FePtPdNi (Pmm2), +3.6% equibiaxial strain in (001) | revPBE | average DOS within approximately ±0.4 eV of the Fermi level: 0.955 states/eV per atom | DOS spin polarization near E_F: -55.87 % | largest single-site spin moment (m_max): 3.279 Bohr magnetons
In6AlN3Sb4 (Cm), under an applied pressure of 0.5 GPa | GGA-PBEsol | average DOS within approximately ±0.4 eV of the Fermi level: 0.251 states/eV per atom